{"compound": "monoclinic Ga5Sc4Si3", "space_group": "Cm, #8", "method": "MS-PBEl", "remark": "doubtful: it includes the strain energy of another functional's geometry", "alloy formation enthalpy from the Cmcm parent compounds ScSi2 and ScGa2 [meV per atom]": 41.42}